DFT results

ZrIr7 in Fm-3m, neutral V_Ir (next to 10 Ir and 2 Zr), 32-atom cell, Ir-rich by mBEEF (remark: doubtful: it includes the strain energy of another functional's geometry) → defect formation energy 2.33 eV
In6AlP6As in R3m, Sn substituting for In (site 1 of 6), 1 in 18 by DFT-PBEsol (remark: doubtful: it relaxed to a cell whose proportions differ from the given one's by over 8%) → theoretical widest gap in the density of states around E_F 0.206 eV, theoretical gap between the highest occupied and lowest unoccupied levels 0.000 eV